Computed values

| Crystal | Case | Functional | Remark | Result |
|---|---|---|---|---|
| clean Si0.5Ge0.5(100)-p(2×2) surface with buckled dimers | one impact of a neutral 50 eV Ar atom, normal incidence (polar angle 0°), aim point 0.1 Å from the centre of the widest inter-atomic gap at the top, impact parameters 0.51 Å to Ge 2.9 Å below the top and 1.52 Å to Ge 4.3 Å below the top, slab temperature 0 K | r2SCAN meta-GGA | not checked against measurements; the slab is thin for this impact; not converged with the k-mesh; one trajectory, not a mean | lasting energy change (of the relaxed slab and whatever left it, at rest, over the untouched slab and the free projectile) 7.87 eV |
| amorphous SiO2 with 1.4 free OH groups per nm² | one impact of a neutral 50 eV Ar atom, 75° off-normal incidence, trajectory 1.09 Å from O 0.7 Å beneath the top and 0.87 Å from Si 1.7 Å beneath the top, 0 K substrate | RPBE on r2SCAN geometries | not checked against measurements; one trajectory, not a mean; a learned potential made the glass | lasting energy change (of the relaxed slab and whatever left it, at rest, over the untouched slab and the free projectile) 2.33 eV |
| clean Si(100)-p(2×2) (buckled dimers) + 13.5 F/nm² | one impact of a neutral 25 eV Kr atom, perpendicular incidence, path 0.72 Å from F lying 1.0 Å above the top and 1.81 Å from Si lying 0.2 Å below the top, slab temperature 0 K | PBEsol on r2SCAN geometries | not checked against measurements; a longer run might end differently; one trajectory, not a mean | lasting energy change (of the relaxed slab and whatever left it, at rest, over the untouched slab and the free projectile) 1.79 eV |
| reconstructed amorphous Al2O3 with F | one impact of a neutral 15 eV Ar atom, θin = 0°, aimed 0.1 Å from the topmost atom, here F, along a line 0.07 Å from F 1.3 Å above the top and 0.98 Å from Al in the top level, surface at 0 K | r2SCAN+rVV10 on r2SCAN geometries | not checked against measurements; one trajectory, not a mean; a learned potential made the glass | lasting energy change (of the relaxed slab and whatever left it, at rest, over the untouched slab and the free projectile) 1.34 eV |
| bare W(100) slab | one impact of a neutral 25 eV He atom, normal incidence, impact line 1.16 Å from one top W atom and 1.63 Å from another top W atom, slab at 0 K | RPBE on r2SCAN geometries | not checked against measurements; a longer run might end differently; one trajectory, not a mean | lasting energy change (of the relaxed slab holding the He and whatever left it, at rest, over the untouched slab and the free projectile) 5.66 eV |
| rearranged NH2/NH-functionalized a-Si3N4 surface | one impact of a neutral 25 eV O atom, normal incidence, impact line 1.12 Å from a N atom 4.2 Å below the top and 0.41 Å from a Si atom 5.2 Å below the top, slab at 0 K | r2SCAN+rVV10 on r2SCAN geometries | not checked against measurements; one trajectory, not a mean; a learned potential made the glass | lasting energy change (of the relaxed slab holding the O and whatever left it, at rest, over the untouched slab and the free projectile) -1.69 eV |
| adsorbate-free monoclinic HfO2(-111) | one impact of a neutral 50 eV Ar atom, 55° off-normal incidence, trajectory 1.49 Å from O 0.6 Å beneath the top and 0.70 Å from Hf 0.9 Å beneath the top, 0 K substrate | r2SCAN meta-GGA | not checked against measurements; one trajectory, not a mean | lasting energy change (of the relaxed slab and whatever left it, at rest, over the untouched slab and the free projectile) 2.44 eV |
| GaN(0001), with three Cl for every four top Ga atoms | one impact of a neutral 15 eV Ar atom, incident along the normal, aimed at a point 0.1 Å from the highest atom, which is Cl, on a line that passes 0.13 Å from Cl 2.1 Å above the top and 0.40 Å from Ga at the top, slab at 0 K | RPBE on r2SCAN geometries | not checked against measurements; one trajectory, not a mean; too near zero to tell its sign | lasting energy change (of the relaxed slab and whatever left it, at rest, over the untouched slab and the free projectile) -0.04 eV |